| Compound | Space group | Theory | Electron effective mass m* [mₑ] |
|---|---|---|---|
| MgGeO3 | C2/m | DFT-r2SCAN | 0.38 |
| Hg2O | C2/c | DFT-r2SCAN | 0.34 |
| Tl$_2$Ca$_2$O$_3$ | R-3m, rhombohedral | DFT-r2SCAN | 0.68 |
| Te$_4$S | P3$_2$21, trigonal | DFT-r2SCAN | 0.30 |
| rock-salt magnesium selenide | Fm-3m, cubic | DFT-r2SCAN | 0.31 |
| CsHgScI6 | R3 | r2SCAN+rVV10 | 2.12 |
| LaPS | P2$_1$/m, monoclinic | r2SCAN+rVV10 | 0.36 |
| GaSn$_2$TaO$_8$ | P2, monoclinic | DFT-r2SCAN | 0.35 |